Computed values

At the r2SCAN meta-GGA level, V_O near the interface of m-ZrO2 (001) over amorphous SiO2 (6.2 Å into the amorphous SiO2 from interface 2, at a site bonded to 2 Si, Fermi level at the VBM of monoclinic ZrO2, against O2 molecules) (remark: one site in one model; not checked against measurements) shows an E_form(q = 0) of 5.76 eV.
At the r2SCAN meta-GGA level, an interstitial lithium atom (Li_{i}) in ordered Hf0.5Zr0.5O2 (space group #4) (an ordered alloy) (remark: this charge state isn't settled) shows a Q_Bader(Li), q = -1 of 0.86 e.
According to DD-RSH-CAM, an interstitial ruthenium atom (Ru_{i}) in rhombohedral LAO (space group #167) (remark: a lower state may be missing; less sure for a partly filled d or f shell; r2SCAN misplaces the host's 4f levels; a charge may not be stable; an unsure finite-size correction; the carriers may be the host's own; the host's gap may be too wide; this method missed its lab check) has an ε(5+/6+) − Ev of 0.27 eV and an Ec − ε(5+/6+) of 6.15 eV.
According to ωB97M-V//ωB97X-D3(BJ), the gas-phase dissociation MoCl4(thf)2⁻ → MoCl4(thf)⁻ + THF (thf: tetrahydrofuran) (remark: not checked against measurements) has a fragmentation energy at 0 K of 1.02 eV.